Computed values

| compound | symmetry | system | functional | remark | result |
|---|---|---|---|---|---|
| YCd$_2$BiO$_6$ | #146 | $\mathrm{Ti_{Bi}}$, 1 of 4 replaced | MS1 | - | M$_{tot}$ per cell 1 μ_B; largest single-site spin moment (m$_{max}$) 0.191 μ_B |
| In$_2$Ga$_3$As$_3$Sb$_2$ | #8 | $\mathrm{Ge_{As}}$ (site 1 of 3), 1 of 9 replaced | r²SCAN | doubtful | energy of substitution 0.94 eV |
| IrCo2Ni2Al5 | P4mm | neutral Ni vacancy (next to 8 Al, 2 Co and 4 Ni), 40-atom cell, from the pure elements | GGA-PBEsol | - | E$_{form}$ 1.35 eV |
| Nb$_2$Ir$_2$In(100) surface | #127 | t$_{film}$ = 3.8 Å | GGA-PBEsol | - | surface formation energy 2.21 J m-2 |
| VWCo$_2$Ge$_2$ | #31 | - | BLYP | - | calculated energy band gap 0.00 eV |
| MnC6N6H8O2 | C2/m, monoclinic | neutral V_O, 46-atom cell | rVV10 | - | calculated largest eigenvalue gap in the neighborhood of the Fermi level 1.358 eV; calculated energy gap between occupied and unoccupied states 1.358 eV |
| CsTbS$_2$(11$\bar{2}$0) surface | #166 | t$_{film}$ = 8.1 Å | HSE | - | largest single-site spin moment (m$_{max}$) 5.912 μ_B |
| W3S4Te2 | Cm | Se substituting for Te (site 1 of 2), 1 in 6 | HSE06+D3(BJ) | - | calculated largest eigenvalue gap in the neighborhood of the Fermi level 1.116 eV; calculated energy gap between occupied and unoccupied states 1.116 eV |